TaNbPt3S2Se8 (Cm) was studied in rev-vdW-DF2, where its ΔH<sub>f</sub> equals -0.54 eV per atom.
Within r²SCAN+D3(BJ)-ATM, WMoSSe3 (P21/m) is found to have a ΔH<sub>f</sub> of -0.77 eV per atom.
Within DFT-HSE06, CdLi<sub>3</sub>Rb<sub>3</sub>S<sub>6</sub>Zn<sub>2</sub> (F222, #22) is found to have a ΔH<sub>f</sub> of -1.21 eV per atom.
Within r²SCAN+SOC, C<sub>3</sub>NSe<sub>4</sub>Y<sub>8</sub> (R-3m, #166) (remark: doubtful: it includes the strain energy of another functional's geometry) is found to have a ΔH<sub>f</sub> of -1.60 eV per atom.
AlAs<sub>4</sub>Ga<sub>3</sub>In<sub>2</sub>Sb<sub>2</sub> (P1, #1) was studied in DFT-r2SCAN, where its ΔH<sub>f</sub> equals -0.37 eV per atom.
Within DFT-HSE06, CuTa<sub>5</sub>W<sub>4</sub> (P4/mmm, #123) (remark: doubtful: it includes the strain energy of another functional's geometry) is found to have a ΔH<sub>f</sub> of -0.02 eV per atom.
SbSc<sub>5</sub>Se<sub>4</sub> (Immm, #71) was studied in DFT-r2SCAN, where its ΔH<sub>f</sub> equals -1.67 eV per atom.
GaIn<sub>3</sub>O<sub>8</sub>Pb<sub>2</sub> (R-3m, #166) was studied in MACE-MPA-0+D3(BJ) (machine-learned potential), where its ΔH<sub>f</sub> equals -1.65 eV per atom.
Within PET-OMAD-S (machine-learned potential), BrClPb (Pnma, #62) is found to have a ΔH<sub>f</sub> of -1.11 eV per atom.
Within BEEF-vdW, TiNi3Zn2 (P-3m1) (remark: doubtful: it includes the strain energy of another functional's geometry) is found to have a ΔH<sub>f</sub> of -0.32 eV per atom.
NiPdTl<sub>12</sub> (I4/mmm, #139) was studied in MACE-MPA-0 (machine-learned potential), where its ΔH<sub>f</sub> equals 0.04 eV per atom.
AsClSe (P3m1, #156) was studied in rev-vdW-DF2, where its ΔH<sub>f</sub> equals -0.46 eV per atom.